Simulation summary

The etch step (*O)2Si(OH)2 + H2O(g) + H2O(g) → (*O)Si(OH)3 + *OH + H2O(g) (H2O breaking the Si-O back bond, with a second H2O as the proton's relay; once the site has reacted with 1 H2O) on low-cristobalite SiO2(101) with 4.9 NH2 per square nanometre (cell area 1.63 nm²) was studied in r²SCAN+rVV10 (remark: the surface is metastable, as it has a lower form), where its E_HOMO − E_vac of the slab (after the step, any gaseous product desorbed) equals -6.02 eV, its bottom of the slab's unoccupied states relative to vacuum at the end of the step, with any evolved gas removed equals -0.93 eV and its change in outward dipole moment per cell after the reaction step and removal of any gaseous product, relative to the surface before the step equals -0.04 e Å.